Simulation summary

formula & space group & system & functional & remark & result \\
\hline
4H-silicon carbide & P6_3mc & substitutional Re on the C site, 4H polytype, C k site, charge state +3, Re relaxed off-site, free-carrier scattering neglected, directionally averaged & r2SCAN + T-matrix and Boltzmann transport & this method missed its lab check on dopants that give free carriers; the defect's scattering is probably a little low; rough, as it's largely extrapolated to long waves & κph (T = 300 K, n_def = 1 × 10²¹ cm⁻³) 29.2 W/(m K) \\
reaction Pt(MeCp)(CH3)3(g) + 9 NH3(g) → Pt(s) + 9 HCN(g) + 17 H2(g) & - & - & ωB97M-V with measured sublimation enthalpies & this method missed its lab check & reaction enthalpy at 298 K 15.55 eV \\
α-gallium(III) nitride & - & substitutional B on the Ga site adjacent to the N self-interstitial, charge state +2, Cs symmetry & r²SCAN & - & mean N–N distance (defect N to 2 neighbours) 1.401 Å; average B–N bond length over 3 bonds to the defect B 1.460 Å; total spin magnetic moment 1 Bohr magnetons \\
Aurivillius-phase SBT & Cmc2_1 & substitutional Sc on the Ta site & DD-RSH-CAM & - & nearest-neighbor Sc-O distance (charge state +2) 1.97 Å; Δr(Sc) from the lattice site, q = +2 0.16 Å; nearest-neighbor Sc-O distance (charge state +1) 1.94 Å; Δr(Sc) from the lattice site, q = +1 0.28 Å; nearest-neighbor Sc-O distance (charge state -2) 2.02 Å; Δr(Sc) from the lattice site, q = -2 0.03 Å \\
cubic boron arsenide & - & substitutional Ti on the B site, total spin moment of 1 μB in the 0 charge state and 2 μB in the -1 charge state & DD-r2SCAN & such values missed their lab check & vertical luminescence energy for conduction-band electron capture, initial defect charge 0 0.53 eV; vertical photoionisation energy for electron release from charge state -1 0.59 eV; vertical PL energy, valence band hole captured by the defect at q = -1 1.29 eV; vertical optical ionization energy, hole to the valence band, initial charge state 0 1.35 eV \\
H interstitial in amorphous In-Al-Zn-O (In:Al:Zn = 3:1:2) & - & sample #3, 154 atoms & HISS + transition-state theory with r2SCAN prefactors & a learned potential made the glass; the activation energy is too high, to judge by measurements on In-Ga-Zn oxides & Ea from an Arrhenius fit of the defect diffusivity over 100–400 °C, charge state +1 1.61 eV; lg(D0 / cm² s⁻¹), charge state +1, Arrhenius fit over 100–400 °C -0.3 \\
Ga-Zn-O in the amorphous phase (Ga:Zn at. ratio 1:5) & - & Zn atom (bonded to 4 O; 2.81 Å from the defect) at interstitial H (charge -1; as a hydroxyl; nearest metals Zn at 2.2 Å, Zn at 2.4 Å, Zn at 2.4 Å, Zn at 2.4 Å and Zn at 2.8 Å) & HSE06 on r2SCAN geometries & such values missed their lab check; a learned potential made the glass; it may ionize in a larger cell; metals trap two of the electrons, and in HSE06 such forms are almost never as stable as charge +1; includes a lasting rearrangement of the glass & ⁶⁷Zn NMR quadrupolar coupling parameter C_Q -13.4 MHz \\
ordered Hf0.5Zr0.5O2 & Pc & substitutional Mg on the Hf site adjacent to substitutional Sc on the Hf site, polar orthorhombic phase, Hf and Zr in alternate (001) planes, charge -1, atom: O with 1 O at 1.50 Å, 1 Sc at 2.17 Å, 1 Mg at 2.29 Å and 2 Zr at 2.31 to 2.85 Å, 2.2 Å from the defect & r2SCAN ΔSCF & such values missed their lab check & O 1s binding energy shift with respect to the corresponding site in the pristine bulk 2.11 eV; O 1s XPS chemical shift vs. the mean of all oxygen sites in the defect-free crystal 1.89 eV; initial-state contribution to the O 1s core-level shift relative to the same site in the perfect crystal 2.01 eV; screening contribution to the O 1s binding-energy shift with respect to the corresponding site in the pristine crystal 0.10 eV \\
germanium-I & - & interstitial F atom adjacent to an interstitial O atom, at the measured lattice, charge +1, Cs symmetry, local vibrational mode: the 2nd highest of 4 & r²SCAN & - & isotopic shift in harmonic frequency when the defect's ¹⁶O is replaced by ¹⁸O -19.4 cm^-1 \\
adsorbate-free Cu (100) facet & - & adsorbed atomic O, adsorbed at a surface density of 0.99 × 10¹⁴ per cm² & r2SCAN on r2SCAN+rVV10 geometries & - & work function with the adsorbate present 4.68 eV \\
amorphous indium gallium zinc oxide with an atomic ratio of In:Ga:Zn = 1:2:1 & - & O atom (bonded to 2 Ga and 1 Zn; 3.59 Å from the defect) at an O vacancy (charge 0; the missing O was bonded to 1 In, 1 Ga and 1 Zn; nearest metals Ga at 1.7 Å, In at 1.8 Å, Zn at 1.9 Å, Ga at 3.7 Å and In at 4.0 Å) & r²SCAN & not checked against measurements; a learned potential made the glass; with the core hole its sign may differ & O 1s binding energy shift in the initial-state approximation, relative to the O mean in the pristine film -0.22 eV; O 1s binding energy shift without final-state effects, relative to the same atom in the absence of the defect 0.01 eV \\
C on Si's site near the interface of Al2O3 on 4H-SiC(0001) & - & 3.4 Å into the 4H-SiC from interface 1, the Si face, (0001), of 4H-SiC against Al2O3, at a site bonded to 4 C & r²SCAN & one site in one model; the same calculation in HSE06 missed its lab check & effective correlation energy U_eff at charge state 0 3.53 eV; effective correlation energy U_eff at charge state -1 -0.25 eV \\